Q: What does r²SCAN give for a Ga atom (bonded to 5 O; 3.28 Å from the defect) at interstitial H (charge -1; as H on metal; nearest metals Ga at 1.5 Å, Ga at 2.6 Å, Ga at 2.6 Å, In at 2.9 Å and Zn at 3.2 Å) in amorphous In-Ga-Zn oxide (In:Ga:Zn = 1:4:1) (remark: not checked against measurements; a learned potential made the glass; usually not the lowest form at this charge; includes a lasting rearrangement of the glass; without the cell's charged background, about 0.2 eV higher per unit of positive charge; with the core hole its sign may differ)?
A: The initial-state Ga 1s binding-energy shift (relative to its element's mean in the defect-free film) is -0.23 eV and the initial-state Ga 1s binding-energy shift (relative to the same atom without the defect) is -0.29 eV.

Q: What does HSE give for a Si–Si defect pair (Si_N–Si_N) in beta-silicon nitride [P6_3/m, No. 176] (charge -1, spin 1/2, on the N site with 3 Si at a mean 1.73 Å and the N site with 3 Si at a mean 1.73 Å, about C1 symmetry, nucleus: Si with 4 Si at 2.17 to 2.25 Å, part of the defect, 2.17 Å from the atom with the most spin) (remark: this charge is never the stable one; the isotropic part lacks core polarization)?
A: The principal ²⁹Si hyperfine value (smallest in size) is -5.99 MHz, the principal ²⁹Si hyperfine value (middle in size) is -8.10 MHz and the principal ²⁹Si hyperfine value (largest in size) is -13.1 MHz.

Q: What does r²SCAN+rVV10 with HSE06 band edges give for a Bi atom occupying a Te lattice site (Bi_Te) in cubic zinc telluride (remark: such peaks were too low in GaN; this method missed its lab check on levels)?
A: The emission peak if radiative (electron capture at charge 0) is 1.50 eV.

Task: estimate the HSE result for an O vacancy near the interface of amorphous Al2O3 on bixbyite In2O3(001) (5.1 Å into the amorphous Al2O3 from interface 2, at a site bonded to 3 Al) (remark: one site in one model; this method missed its lab check).
Answer: isotropic Al-27 hyperfine coupling of the atom with the most spin (charge state +1) 628.8 MHz

Task: estimate the LAK on r²SCAN geometries result for an O atom (bonded to 2 In and 2 Zn; 3.17 Å from the defect) at interstitial H (charge -1; as a hydroxyl; nearest metals Zn at 2.4 Å, Zn at 2.5 Å, In at 2.7 Å, In at 2.8 Å and In at 3.0 Å) in amorphous In-Zn-O with In:Zn = 2:1 (remark: such values missed their lab check; a learned potential made the glass; metals trap two of the electrons, and in HSE06 such forms are almost never as stable as charge +1; includes a lasting rearrangement of the glass).
Answer: quadrupole coupling C_Q of ¹⁷O 1.98 MHz

Task: estimate the GGA-PBEsol result for the band of the up-and-down vibration of H bonded to three Ru (one mode per cell) at the reacting site after the step N2H4 → NHNH2* + H* (N2H4 dissociates at a bond to H) on bare (0001)-oriented Ru (in-plane cell area of 1.0 nm²) (remark: not checked against measurements; the product may have lower forms).
Answer: infrared intensity (per cell, field normal to the surface) 0.1 km/mol

Task: estimate the PBEsol on r²SCAN geometries result for As_S at the (111) intrinsic stacking fault in cubic ZnS (zinc sulfide) [F-43m, No. 216] (charge state -1) (remark: not checked against measurements).
Answer: segregation energy (on the site nearest the fault plane, negative if bound, from the side of the polar fault on which the guest's energy is lower) 0.022 eV and segregation energy (on the lowest site near the fault, negative if bound, from the side of the polar fault on which the guest's energy is lower) 0.004 eV

Q: What does r²SCAN-D4//ωB97X-D3(BJ) give for the vapor-phase oxidative addition (OA) step MoI4 + N2H4 → Mo(NH2)2I4 (remark: the same calculation in ωB97M-V missed its lab check on activation energies; DFT didn't confirm the whole path; spin-contaminated)?
A: The transition-state enthalpy at 298 K (relative to the separated reactants, singlet path, step 1 of 2) is 7.6 kJ/mol.

Task: estimate the HSE result for P on In's site in zinc-blende InP [F-43m] (charge +1, spin 1/2, about C3v symmetry, nucleus: P with 3 In at 2.56 to 2.57 Å and 1 P at 2.61 Å, with the most spin) (remark: its structure isn't quite that of the measured centre; the isotropic part lacks core polarization).
Answer: principal ³¹P hyperfine value (smallest in size) 658 MHz, principal ³¹P hyperfine value (middle in size) 658 MHz and principal ³¹P hyperfine value (largest in size) 984 MHz

Q: What does LAK ΔSCF on r²SCAN geometries give for an O atom (neighbours Ga at 1.84 Å (which has 4 O), Ga at 1.86 Å (4 O), Ga at 1.99 Å (4 O); H at 2.28 Å; 2.28 Å from the defect) at an O vacancy holding one H (charge +1; as H on metal; the missing O was bonded to 3 Ga; nearest metals Ga at 1.7 Å, Ga at 1.9 Å, Ga at 2.2 Å, In at 3.2 Å and Ga at 3.7 Å) in amorphous In-Ga-O with In:Ga = 1:2 (remark: not checked against measurements; a learned potential made the glass; includes a lasting rearrangement of the glass; without the cell's charged background, about 0.2 eV higher per unit of positive charge)?
A: The core-level O 1s binding-energy shift (relative to its element's mean in the defect-free film) is 0.56 eV.

Q: What does HSE give for an O vacancy with one H 2.1 Å away (charge 0; as H on metal; the missing O was bonded to 1 In, 1 Ga and 2 Zn; the metals nearest to the vacant site are Zn at 1.6 Å, Zn at 1.9 Å, In at 2.2 Å, Ga at 3.0 Å and Ga at 3.5 Å) in amorphous In-Ga-Zn-O (In:Ga:Zn = 1:1:2) (remark: not checked against measurements; a learned potential made the glass; it may ionize in a larger cell)?
A: The energy relative to the mean of the two neighbouring charge states (positive if this form is never stable) is 0.91 eV.

Q: What does HSE06 on r²SCAN geometries give for an H atom (of a hydroxyl; nearest O at 0.978 and 2.36 Å; its O has Ga at 1.98 Å (which has 4 O), In at 2.17 Å (6 O)) at interstitial H (charge -1; as a hydroxyl; nearest metals Ga at 2.4 Å, In at 2.5 Å, In at 2.8 Å, In at 3.0 Å and In at 3.6 Å) in amorphous In-Ga-Zn oxide (In:Ga:Zn = 3:2:1) (remark: such values missed their lab check, which had only other elements; a learned potential made the glass; it may ionize in a larger cell; metals trap two of the electrons, and in HSE06 such forms are almost never as stable as charge +1)?
A: The quadrupole coupling C_Q of ²H is 0.264 MHz and the field-gradient asymmetry η is 0.08.

Q: What does rev-vdW-DF2 give for diffusion of H toward the bulk at the Al-terminated θ-CuAl2(001) surface (1.4 H/nm², most stable site at depth ≤ 2.15 Å → most stable site at 2.15–5 Å depth) (remark: not checked against measurements)?
A: The overall barrier (without zero-point energy) is 0.24 eV, the zero-point correction to the barrier is -0.04 eV and the rate prefactor (300 °C) is 1.2e+13 s⁻¹.

Task: estimate the PBEsol on rescaled r²SCAN geometries result for a free-standing (10-10) slab, 0.83 nm thick, of hexagonal Al3 Ir1 [P6_3/mmc, No. 194] (7-layer slab, Al-terminated on both sides) (remark: not checked against measurements).
Answer: excess energy over the bulk crystal (0 K, surplus atoms referred to Al metal) 0.357 eV/atom and excess energy per nominal surface area (0 K, surplus atoms referred to Al metal) 1.56 J/m²

Task: estimate the r²SCAN+rVV10 result for the etch step *SbH2 + *SbH → *Sb + SbH3(g) (SbH3 forming from SbH2 and a neighbouring SbH; once the site has reacted with 3 HBr) on clean GaSb(110) surface (simulation cell of 1.58 nm²) (remark: not checked against measurements; a better way to the gas may need less; includes a rearrangement after desorption; other bonds change too).
Answer: desorption energy of the gaseous product 0.71 eV

Q: What does HSE06 ΔSCF on r²SCAN+rVV10 geometries give for an N atom (bonded to 2 C and Si, and to Hf of the surface) of intact adsorbed SiH2(NMe2)2 on HfO2(-111) (monoclinic, hydroxylated, 2.3 terminal OH nm⁻² + 2.3 bridging OH nm⁻²) (θ = 0.76 nm⁻²) (remark: not checked against measurements; a bond of the surface opens)?
A: The core-level N 1s binding-energy shift (relative to N bonded to 2 C and Si in gaseous SiH2(NMe2)2) is -0.13 eV.